[r2SCAN] PtTe (space group P4_2/mmc), (101)-oriented surface, 6.8 Å film: mean distance to the nearest neighbour = 2.539 Å, distance between the film's outermost nuclei = 4.929 Å, shortest distance between two atoms = 2.522 Å
[r2SCAN] CaCoF4 (space group I4_1/a), (001)-oriented surface, 8.2 Å film: electron affinity = 3.49 eV
[PBEsol] karrooite (magnesium dititanate), substitutional phosphorus impurity at the oxygen site (P_O) (next to 1 Mg and 3 Ti), 1 in 30 (remark: doubtful): computed widest gap near the Fermi level = 0.734 eV; vs experiment: undoped MgTi2O5 (pseudobrookite, Cmcm): band gap 3.4 eV
[r2SCAN+D3(BJ)-ATM] Zn2V3O8 (space group C2/m), substitutional niobium impurity at the vanadium site (Nb_V) (site 1 of 2), 1 in 6: computed gap between filled and empty levels = 0.298 eV
[r2SCAN] LaPdZnGa2 (space group I-4m2): formation energy = -0.70 eV per atom
[PET-OMat-S (machine-learned potential)] Ba2Ga3Al (space group Fmmm), neutral Ba interstitial, 24-atom cell, from the pure elements: formation energy = 1.85 eV
[vdW-DF-C09] TaNbC (space group P3m1), neutral vacancy on the tantalum sublattice (V_Ta), 27-atom cell: density of states within about 0.4 eV of the Fermi level = 0.490 states/eV per atom
[PBEsol] OsCd2C6N6 (space group P-31m), substitutional sulfur impurity at the nitrogen site (S_N), 1 in 18: substitution energy = 2.32 eV
[HSE06] FrNa2SbS4 (space group I-42m), (100)-oriented surface, 3.7 Å film: surface energy = 0.24 J/m²
[HSE06] FePt3Ga (space group C2/c), (010)-oriented surface, 21.7 Å film: computed band gap = 0.00 eV
[r2SCAN] ScAlGeSe (space group I-4m2): formation energy = -0.72 eV per atom
[HSE06] D022 WNi3, neutral vacancy on the nickel sublattice (V_Ni) (site 1 of 2), 36-atom cell, W-rich (remark: doubtful: it includes the strain energy of another functional's geometry): formation energy = 1.80 eV
[r2SCAN] MgHg2ZnS4 (space group P3m1), substitutional cadmium impurity at the mercury site (Cd_Hg) (site 2 of 2), 5.56% Cd: computed widest gap near the Fermi level = 0.831 eV, computed gap between filled and empty levels = 0.831 eV
[r2SCAN] MoWFe6Si4 (space group I4/mmm) (remark: doubtful: two programs disagree under PBEsol): refractive index at 589 nm = 4.602, extinction coefficient at 589 nm = 3.407, extinction coefficient at 193 nm = 1.982
[HSE06] Cu3In2GaSe6 (space group C2), Mn substituting for Cu (site 2 of 4), 1 in 6 (remark: doubtful: the moment doesn't fit the electron count, so bands are partly filled on this k-mesh): computed widest gap near the Fermi level = 0.762 eV, computed gap between filled and empty levels = 0.000 eV, net spin moment of the cell = 4.5 μB, largest spin moment on one atom = 4.409 μB
[HSE06] BaIr2As2 (space group I4/mmm), (100)-oriented surface, 6.1 Å film: computed band gap = 0.00 eV